Calculated properties

We ran r²SCAN on the bcc Mo Σ19 (116)[1-10] symmetric tilt grain boundary containing Ni (Γ = 1/0.61 atoms/nm²) (remark: not checked against measurements) and found that its free surface segregation energy E_seg (bulk Mo substitutional reference, most stable site on either fracture surface, exothermic negative) is -1.74 eV.